Task: estimate the MACE-MPA-0 (machine-learned potential) result for Mg2Hg5S7 [R3m].
Answer: single-crystal elastic constant C44 13.61 GPa, ν (Hill average) 0.358, vL (polycrystal) 3.510 km s⁻¹, isotropic aggregate VS 1.650 km s⁻¹ and Debye temperature derived from elastic moduli 186.6 K

Q: What does PET-MAD-S 1.6 (machine-learned potential) give for orthorhombic AgSn2Te3 [Immm] (+3% uniaxial strain along [010], other dimensions held)?
A: The lowest Γ-point phonon frequency excluding acoustic modes (imaginary reported as negative) is -45.53 1/cm.

Task: estimate the DFT (r2SCAN) result for tetragonal RuPtGa2 [P4/mmm] (remark: doubtful).
Answer: Fermi-surface average of vF 5.876 10⁵ m/s

Task: estimate the hybrid DFT (HSE06) result for monoclinic PtCu2Al [P2/m] (remark: doubtful: it includes the strain energy of another functional's geometry).
Answer: heat of formation -0.51 eV/atom

Q: What does WC give for Ta2Ru [P-3m1] (remark: doubtful: it includes the strain energy of another functional's geometry)?
A: The relative energy E_rel (reference: I4/mmm structure) is -7.76 meV atom⁻¹.

Q: What does PBEsol+SOC give for trigonal Mg2EuAs2 [P-3m1] (-1.5% biaxial strain in the (0001) plane, other dimensions held)?
A: The net spin moment is 1.39 μB/atom.

Q: What does DFT (r2SCAN) give for monoclinic Rb2KCu3Cl6 [C2/m] (remark: doubtful)?
A: The reciprocal of the direction-averaged inverse hole effective mass is 4.687 m0.

Q: What does PBEsol+D3(BJ) give for monoclinic GaAl3As2Bi2 [Cm]?
A: The mean atomic volume is 26.4 Å^3/atom.